{"formula": "YSc2InN4", "sg": "P4/mmm", "case": "oxygen incorporated on the nitrogen sublattice (O_N) (next to 2 In and 4 Sc), 1/16 substitution", "xc": "PBEsol", "remark": "doubtful", "substitution energy [eV]": -2.9}